Task: estimate the LDA result for a ZnSi2O5(001) slab in Cmcm (9.7 Å film).
Answer: electron affinity 4.70 eV

Q: What does r²SCAN+D3(BJ) give for VSe2 in P63/mmc?
A: The formation energy is -0.83 eV per atom.

Task: estimate the PET-MAD-S 1.6 (machine-learned potential) result for AgAu7Sn8Sb8 in P1.
Answer: shear modulus (Hill average) 21.43 GPa, Young's modulus (Hill average) 58.87 GPa, highest zone-centre vibration of the computed cell 170.0 cm⁻¹, Poisson's ratio (Hill average) 0.374, longitudinal speed of sound in a polycrystal 3.384 km/s and transverse speed of sound in a polycrystal 1.520 km/s

Q: What does vdW-DF3-opt2 give for anti-CdI2-type Ti2O in P-3m1?
A: The density of states within about 0.4 eV of the Fermi level is 0.419 states/eV per atom.

Q: What does r2SCAN give for a neutral Li-on-Zr antisite (site 2 of 2) in LiZr3 in I4/mmm (32-atom cell, Zr-rich)?
A: The formation energy is -0.06 eV.

Q: What does HSE06 give for a Mo3CoNi2Si3(100) slab in Imm2 (3.7 Å film)?
A: The density of states within about 0.2 eV of the Fermi level is 0.334 states/eV per atom.

Task: estimate the HSE06 result for Ti4TaRu3Cu2 in Cm.
Answer: density of states within about 0.4 eV of the Fermi level 0.415 states/eV per atom

Q: What does PBEsol give for Mn2FeGe3 in Cmmm?
A: The volume is 14.3 Å³ per atom.